Simulation summary

PBEsol ΔSCF on r2SCAN+rVV10 geometries run on pristine Ru(0001), surface Ru atom (bonded to 9 Ru, and to 2 C and W of the adsorbate; 0.1 Å above the adsorbate-free surface's top heavy atom) beside intact adsorbed W(CO)6, adsorbed at an areal density of 0.99/nm² (remark: its lab check passed, but had no case like this; at best metastable, as a reacted form is lower) finished: Ru 3d5/2 XPS peak position on a Fermi-referenced binding-energy scale calibrated with one measured line = 279.79 eV, Ru 3d5/2 BE shift from the substrate signal = -0.20 eV